With HSE, we obtain for the Mg–Si complex (Mg_Hf–Si_Hf) in o-hafnium dioxide [Pca21, #29] (charge -1, spin 1/2, about C1 symmetry, nucleus: O with 1 Mg at 2.03 Å and 2 Hf at 2.04 to 2.11 Å, 2.98 Å from the atom with the most spin) (remark: this charge is never the stable one; the electron may be partly the host's own) a net p spin on the atom (in its PAW sphere) of 0.016 electrons.